First-principles data

Formula, Symmetry, Functional, Result
CeNdOsI (cerium neodymium osmium iodide), #160, r2SCAN+rVV10, "total magnetization excluding the 4f moments of neodymium 0.24 μB per formula unit; magnetization excluding the Nd 4f moments 0.024 T; spin polarization P at E_F (%, excl. Nd-4f moments) 26"
Cl4EuNd3O4, #25, DFT-r2SCAN, total magnetization excluding the 4f moments of neodymium 6 μB per formula unit; magnetization excluding the Nd 4f moments 0.32 T